Calculated properties

Formula  Space group  System  Functional  Remark  Result
Cl2 Mn1  C2/m, monoclinic  shear strain of +1.5% between the [010] and [100] directions  r²SCAN  -  maximum site-projected spin moment 4.413 μB
S8 Sn2 Ti1 Zr1  -  two-dimensional (2D) nanosheet, in-plane ε$_{xx}$ = ε$_{yy}$ = -1.5%  DFT-LDA  -  energy relative to the unstrained structure 4.980 meV atom⁻¹; mean in-plane stress (σ$_{xx}$ + σ$_{yy}$)/2 (negative in compression) -1.507 N/m
Ba3 Hf2 O9 Zr1  P$\bar{3}$m1, trigonal  -  GGA-PBEsol  doubtful  hole eff. mass (directional harmonic avg.) 1.154 m₀
AgCuAs2S2  Pmn21  -3% biaxial strain in the (010) plane  TPSS  -  N(E) within ~0.4 eV of E$_F$ 0.070 states/eV per atom
Hg1 N2 Si1  P3m1, trigonal  2.5 GPa  GGA-PBE  -  a-axis lattice constant 3.112 Å; cell parameter along the c axis 5.938 Å; calculated density 8.561 g/cm3; mean nearest-neighbour distance 1.856 Å; min. N–1NN distance 1.634 Å; distance from nitrogen to the furthest atom in its first coordination sphere 1.910 Å
Ga1 In1 Mn6 N2  P4/mmm, tetragonal  ε$_{biax}$ = -3% in the (001) plane  MACE-MPA-0 (machine-learned potential)  -  energy relative to the unstrained structure 16.69 meV atom⁻¹; average in-plane stress (tensile positive) -8.070 GPa
Cs1 I6 Rb1 Zr1  F$\bar{4}$3m, cubic  -  GGA-PBEsol  without LO-TO splitting  ω$_{max}$(Γ) 180 cm⁻¹
TaNbN2  Imm2  -  GGA-PBEsol  -  a-axis lattice constant 2.930 Å; unit-cell parameter b 5.730 Å; cell parameter along the c axis 5.074 Å; calculated density 11.77 g/cm3; mean nearest-neighbour distance 2.215 Å; min. Nb–1NN distance 2.216 Å